Simulation summary

| compound | symmetry | theory | result |
|---|---|---|---|
| Zn4Se3S | P-43m, #215 | hybrid DFT (HSE06) | theoretical direct gap Eg^dir 2.50 eV; theoretical band gap with SOC 2.38 eV; crystallographic density Dx 4.93 g/cm³; energy relative to competing phases 8 meV/atom |
| PbZrO4 | P2/c | hybrid DFT (HSE06) | theoretical direct gap Eg^dir 3.43 eV; theoretical band gap with SOC 3.30 eV |